Computed values

CoGeS (P21/c), (11-1) surface, no spin | r2SCAN | surface formation energy: 1.39 J/m^2
Ag4Mn3O8 (R32, #155), (01-12)-oriented surface | r2SCAN+U | ionisation energy: 6.23 eV
Ag2O8Sr5 (I4/mmm, #139) | HSE06 | theoretical bandgap energy: 2.32 eV
Fe2Pt (I41/amd, #141) | r2SCAN+DMFT at 600 K with a fixed double counting, paramagnetic, from the conductivity under 0.5 eV | effective plasma frequency ωp from the DMFT optical spectral weight below 0.5 eV: 5.27 eV
GeSSb (P-1, #2) | r2SCAN+rVV10 | theoretical direct band gap: 1.04 eV
Ba2O13Y2Zn8 (Cm, #8) | r2SCAN | mean atomic volume: 14.2 Å^3/atom
Co2Ga3Sr (Cmcm, #63), (1 2 0)-oriented surface | r2SCAN | surface formation energy: 1.22 J/m^2
BeMgP4Sn2 (I-4, #82), (2 1 1)-oriented surface | r2SCAN+rVV10 | surface formation energy: 1.02 J/m^2
Au4Se5S (Pmmn), (101) surface | r2SCAN (remark: perhaps lowered by a distortion) | surface formation energy: 0.10 J/m^2
ThGeO4 (thorium orthogermanate) (I41/a, #88) | r2SCAN | low-frequency dielectric constant: 18.8
Ag3Ga (P-6m2, #187) | r2SCAN with the coupling to phonons | Sommerfeld constant γ from r2SCAN: 3.13 mJ/(mol K²)
2H-WS2 (P63/mmc) | HSE06, with r2SCAN's spin-orbit correction | theoretical photodiode band gap: 1.52 eV
AgCsO8Se2 (C2/m, #12) | HSE06 | theoretical bandgap energy: 2.06 eV
AlFeO6Te (P-31c, #163) | HSE06 | MFP below which phonons contribute 50% of κ_lat at room temperature (HSE06, BTE): 39.4 nm | Γ_4ph/Γ_total of heat-carrying modes (300 K, BTE, HSE06): 3.6 %
Ca3FeMoO7 (Cm, #8) | r2SCAN+U | G-modulus: 53 GPa | E: 140 GPa
Ba5Dy8Zn4O21 (I4/m) | PBE0 (remark: 4f levels left out) | theoretical direct band gap: 5.67 eV